Calculated properties

Within HSE06, triclinic Cu₂Fe₃O₂₄P₆Sn [#1] is found to have a theoretical energy band gap of 0.21 eV.
Within HSE06, Sr2IF3 [C2/m] is found to have a theoretical energy band gap of 5.15 eV.